Q: What does RPBE//r2SCAN+rVV10 give for the etch step NF3(g) → F (on 1 Hf) + NF2 (on 1 Hf) (NF3 breaking its N-F bond) on clean monoclinic HfO2(-111) surface (surface unit cell of 1.31 nm²) (remark: not checked against measurements; its electronic state is in doubt)?
A: The reaction energy ΔEr from the isolated reactants to the product is 0.02 eV.

Q: What does r2SCAN+rVV10//rev-vdW-DF2 give for the reaction H2O* → OH* + H* on Mo(110) precovered with 8.0 O per nm² (1.12 nm² cell) (remark: not checked against measurements)?
A: The ΔEr (each adsorbed species calculated separately) is -0.96 eV.

Task: estimate the r2SCAN+rVV10//rev-vdW-DF2 result for the reaction cyclo[C(CF3)CHC(CF3)OSiO]* → SiOC(CF3)(CHC(CF3)(O))* on Ir(211) (remark: not checked against measurements).
Answer: ΔEr (each adsorbed species calculated separately) -0.06 eV

Q: What does optB88-vdW//r2SCAN+rVV10 give for the reaction N-H* + HfCp2Cl2 → N-Hf(C5H5)2Cl* + HCl (HfCp2Cl2 = dichlorobis(cyclopentadienyl)hafnium) on amorphous Si3N4, surface groups: 4.3 NH2/nm² + 4.3 NH/nm² (1.16 nm² surface unit cell) (remark: not checked against measurements; its edge-sharing tetrahedra may be unusually reactive; one patch of a glass that a learned potential made; the slab has a lower form)?
A: The ΔE, separated reactants → separated products is 0.36 eV.

Task: estimate the PBE0-D3(BJ) on r2SCAN+rVV10 geometries result for the reaction Ge-S + HF → Ge-F + H-S of one molecule with one Ge-S bond in amorphous GeS2 (at one 2.25 Å bond picked for a low transition state, with the attacked Ge bonded to 4 S, and the leaving S to 2 Ge at an angle of 104° to the bond) (remark: the same calculation in r2SCAN+rVV10 missed its lab check on reaction energies; a learned potential made the glass; other bonds change too; includes a lasting rearrangement of the glass).
Answer: reaction energy ΔE referenced to the isolated molecule and the bare glass, negative if favorable -0.45 eV

Task: estimate the rev-vdW-DF2//r2SCAN+rVV10 result for the etch step *Sr + *OH + HBr(g) → *Sr-Br + H2O(g) (HBr turning OH into H2O, with its Br going to Sr) on hydroxylated tetragonal SrTiO3(001), SrO-ended, with 3.3 OH that bridge two Sr and 3.3 lattice OH per nm² (surface unit cell of 1.21 nm²) (remark: not checked against measurements; the surface is metastable, as it has a lower form).
Answer: E_rxn, isolated reactants to isolated products -1.13 eV, reaction energy before product desorption, relative to the separated reactants -1.70 eV and energy to desorb the gaseous product 0.57 eV

Task: estimate the ωB97M-V//r2SCAN+rVV10 result for the reaction [C5H7O2]* + Mo(cht)(CO)3 → [C5H7O2]Mo(cht)(CO)2* + CO (Mo(cht)(CO)3 = tricarbonyl(cycloheptatriene)molybdenum) at a full inhibitor layer of acetylacetone (enol) (bound by Hacac + OH* → C5H7O2* + H2O; 3.6 per nm²) on amorphous Al2O3 with 7.2 OH/nm² (1.11 nm² surface unit cell) (remark: not checked against measurements; one patch of a glass that a learned potential made; the separated products may be too high; the slab has a lower form).
Answer: ΔE, separated reactants → separated products 1.13 eV

Task: estimate the optB88-vdW//rev-vdW-DF2 result for the reaction cyclo[C(C(C)(CH3))CHCHC(CH2)CHCH]* → cyclo[C(C(C)(CH3))CHCHC(CH)CHCH]* + H* on Ru(10-11) (remark: not checked against measurements).
Answer: ΔEr (each adsorbed species calculated separately) 0.02 eV